First-principles data

Compound; Space group; Theory; Result
Fe2Pt3Ni7; C2/m; SevenNet-l3i5 (machine-learned potential); incompressibility 192 GPa
CoNiAl; P3m1; PET-OMat-S (machine-learned potential); "G_H 66.94 GPa; VRH-averaged elastic modulus E 174.3 GPa; C11 224.6 GPa; C12 110.7 GPa; C13 89.70 GPa; C33 298.4 GPa"